{"compound": "Fe8Si", "space_group": "I4/mmm", "method": "r2SCAN meta-GGA", "remark": "doubtful: it includes the strain energy of another functional's geometry", "formation energy per atom [eV atom⁻¹]": 0.2}
{"compound": "monoclinic GaIn3TeSe3", "space_group": "Pm", "method": "rev-vdW-DF2", "average volume per atom [A^3/atom]": 30}
{"compound": "orthorhombic PdCaAs", "space_group": "Amm2", "method": "PBEsol+DMFT", "largest screened d-shell local moment in the paramagnetic phase [μ_B]": 0.023, "largest unscreened (instantaneous) d-shell local moment [μ_B]": 0.652, "quasiparticle mass enhancement": 1.014}
{"compound": "TaPtCuZn", "space_group": "F-43m", "system": "(110) surface, 4.3 Å film", "method": "r2SCAN meta-GGA", "nearest-neighbor distance averaged over all atoms [Å]": 2.600, "separation of the film's two opposite outermost atomic planes [Å]": 2.758, "separation of the closest pair of atoms [Å]": 2.555}
{"compound": "(100)-oriented tetragonal Ba4SbTe2Br surface", "space_group": "I4/mmm", "system": "film thickness 10.3 Å", "method": "HISS", "electron affinity [eV]": 2.2}
{"compound": "(010)-oriented orthorhombic NiPt5Ge4 surface", "space_group": "Amm2", "system": "film thickness 6.9 Å", "method": "DFT (PBEsol)", "work function [eV]": 4.9}
{"compound": "(001)-oriented epsilon-iron monosilicide surface", "system": "film thickness 6.6 Å", "method": "DFT (PBEsol)", "net magnetic moment μ [μ_B/atom]": 0.3}
{"compound": "Cd2MgS3", "system": "slab cut parallel to the (10-10) plane, film thickness ~10 Å, {211}-oriented with respect to the parent cubic axes, Mn in place of the outermost Cd", "method": "DFT (PBEsol)", "maximum spin magnetic moment on a single atom [μ_B]": 3.854}
{"compound": "(110)-oriented tetragonal GaIn5Mg4 surface", "space_group": "P4/mmm", "system": "film thickness 9.1 Å", "method": "N12", "DOS near E_F (about ±0.2 eV) [states/eV per atom]": 0.450}
{"compound": "Mg2NbRh4In", "space_group": "P4/mmm", "system": "Ge substituting for In, 1 in 4", "method": "r2SCAN meta-GGA", "substitution energy [eV]": 0.2}
{"compound": "triclinic Hg2CuBSe2S2", "space_group": "P1", "method": "vdW-DF-cx", "computed band gap [eV]": 0.2}
{"compound": "BaSrPBr", "space_group": "R3m", "system": "(11-20) surface, 4.5 Å film", "method": "r2SCAN meta-GGA", "E_vac − E_VBM [eV]": 3.3}